Q: What does HSE06 give for the Ga_Si–C_i pair in c-Si (total spin moment of 1 μB in the 0 charge state and 0 μB in the -1 charge state, with a metastable structure in the 0 charge state) (remark: from an extrapolated curve; such barriers missed their lab check, and real ones can be far lower)?
A: The ΔEb for hole capture, q = -1 (classical, from potential energy curves along the configuration coordinate) is 1.24 eV.